According to r²SCAN+rVV10, Rb7NbAs4 [Pmn21] has a formation enthalpy of -0.6 eV atom⁻¹.
At the optB86b-vdW level, monoclinic germanium arsenide [#12] shows a formation enthalpy of 0.0 eV atom⁻¹.